Computed values

* AgZn3Ga3 (P63/m): r2SCAN first-neighbor distance r(Zn–Zn) 2.60 angstrom, Ag–Zn nearest-neighbor distance 2.75 angstrom, Zn–Ga nearest-neighbor distance 2.76 angstrom
* Sr₃Si₂B₆O₁₆ (P1̄): r2SCAN B–O nearest-neighbor distance 1.34 angstrom, Si–O nearest-neighbor distance 1.62 angstrom, Sr–O nearest-neighbor distance 2.52 angstrom
* BaAuScSe₃ (Cmcm): r2SCAN+rVV10 Au–Se nearest-neighbor distance 2.54 angstrom, Sc–Se nearest-neighbor distance 2.80 angstrom, Ba–Se nearest-neighbor distance 3.23 angstrom
* fcc RuH: r2SCAN Ru–H nearest-neighbor distance 1.98 angstrom